With r²SCAN, we obtain for the (111) facet of Ni6NbAs [Pm-3m] (NSP calculation) a surface energy of 1.71 J/m2. With r²SCAN, we obtain for KRh4Zn2As2 [P4/mmm] a density of 7.64 g/cm³, a cohesive energy of 4.00 eV/atom and a states at Fermi level of 0.382 per eV per atom. With r²SCAN, we obtain for CrFeCa6N6 [P-6] (remark: the magnetic order is undecided) a largest atomic moment of 2.59 μB and a magnetisation of 0.00 T. Calculations on ilmenite sodium bismuthate [R-3] with HSE06 yield a calculated least direct gap of 2.74 eV.